amorphous InGaZnO4 with a low mass density of 5.24 g cm⁻³, O atom (bonded to 2 In, 1 Ga and 1 Zn; 2.63 Å from the defect) at interstitial H (charge +1; as a hydroxyl; nearest metals Zn at 2.4 Å, In at 2.6 Å, Zn at 2.6 Å, Zn at 2.8 Å and In at 2.9 Å) by r²SCAN (remark: not checked against measurements; a learned potential made the glass; without the cell's charged background, about 0.2 eV higher per unit of positive charge; with the core hole its sign may differ) → O 1s BE shift (initial state only) vs. mean O BE of the defect-free film 0.19 eV, initial-state contribution to the O 1s binding energy shift, referenced to the same atom with no defect present 0.10 eV